| Crystal | Space group | Theory | Theoretical band gap Eg [eV] |
|---|---|---|---|
| Ba3Ga4Ge2 | C2/m | BEEF-vdW | 0.00 |
| VAg4 | C2/m, #12 | HSE12s | 0.00 |